Computed values

When the intermediate in the aqueous cleavage of the Si-C bond of Si(OH)F2-CH2SiH3 (a cluster model of SiC or SiCO) by water (helped by NH3) (3 further explicit waters, etchant at 1 mol/L, associative path; at this point: adduct) is calculated with ωB97M-V/SMD//B3LYP-D4, the Wiberg bond index (WBI) for the Si-C bond to the departing group is 0.74, the partial charge on the central Si from IAO population analysis is 1.85 e and the IAO atomic charge on the departing C atom is -1.12 e.